## Cd5SSeTe3 (space group Cm), (010) surface, 4.4 Å film
r²SCAN results
surface energy γ: 0.3 J m⁻²

## wurtz-stannite AgCd$_{2}$GaS$_{4}$, S-site Bi (Bi$_\text{S}$) (site 3 of 3), site fraction 1/16
GGA-PBEsol results
remark: doubtful: differences from other cells or methods may come from unequal k-meshes, smearings or other settings
largest on-site spin moment: 0.214 μB

## SrGe$_{3}$ (space group I4/mmm, No. 139), Ge-site Si (Si$_\text{Ge}$) (site 2 of 2), site fraction 1/24
PET-OMAD-S (machine-learned potential) results
substitution energy: 0.2 eV

## Ti$_{2}$CN (space group P3m1, No. 156)
r²SCAN results
density of states N(E) averaged over approximately E$_{F}$ ± 0.4 eV: 0.303 states/eV per atom